Calculations on the orthorhombic Ga₂Al₂GeSb₂Te (0 1 1) surface (space group P2₁2₁2) with r2SCAN+rVV10 (remark: may be polar) yield a surface energy γ of 0.88 J/m2.

Calculations on trigonal Ta₃W₁₂MoN₂₄ (space group P3̄1m) with PBEsol yield a net magnetic moment μ of 0.00 μB per atom.

Calculations on orthorhombic MgCoIr (space group Cmcm) with PBEsol yield a max. atomic moment of 0.80 μ_B, a Js of 0.00 T, a spin polarization ratio at the Fermi energy (absolute value) of 0.00 % and an energy of the lowest non-ferromagnetic order relative to the ferromagnetic state of -12 meV per magnetic atom.

With r2SCAN, harmonic, we obtain for triclinic Li₁₁Ti₅O₁₆ (space group P1̄) a lowest zone-centre optical mode frequency calculated with r2SCAN (negative if imaginary) of -345 1/cm, a highest zone-centre mode frequency from r²SCAN, neglecting LO–TO splitting of 726 1/cm, a min. cell-doubling phonon freq. (r2SCAN, imaginary as negative) of -345 1/cm, a phonon ω_min (r2SCAN, negative if imaginary, else 0) of -345 1/cm and a highest lattice vibrational frequency from the r2SCAN meta-GGA of 788 1/cm.

With r2SCAN+rVV10, we obtain for rhombohedral RbSbTeSe (space group R3m) an atomic volume of 33.5 Å³/atom.

Calculations on the monoclinic Y₄HfN₅ (3 1 2̄) surface (space group C2/m) with r2SCAN yield a surface energy γ of 1.22 J/m2.

With r2SCAN, we obtain for trigonal Hf₃PdPtAuAl₂Sb (space group P3m1) an atomic volume of 20.4 Å³/atom.

With r2SCAN+rVV10, we obtain for CoPS (space group P213) a modulus of rigidity (G) of 142 GPa and a Young's modulus of elasticity of 331 GPa.

With r2SCAN+rVV10, we obtain for the hexagonal RaNbO₃ (112̄2) surface (space group P6₃/mmc) a work function Φ of 2.74 eV.

With r2SCAN, we obtain for the triclinic Li₄CaMg₂Si₂N₆ (0 1 0) surface (space group P1̄) a surface energy γ of 1.30 J/m2.

Calculations on Ru3Pt (space group R-3m) with r2SCAN yield a crystal density of 14.82 g/cm3, an E_compound − E_competing phases of 29 meV atom⁻¹, a cohesion energy of 6.13 eV per atom and a total density of states (TDOS) at EF of 1.00 per eV per atom.

Calculations on rhombohedral Bi₂Hf₄N₃ (space group R3̄m) with r2SCAN yield a computed bandgap energy of 0.00 eV.